Simulation summary

Formula & Symmetry & Theory & Remark & Formation energy [eV per atom] \\
\hline
hexagonal W$_{3}$Ru$_{5}$ & P-6m2 & MS2 & doubtful: it includes the strain energy of another functional's geometry & 0.1 \\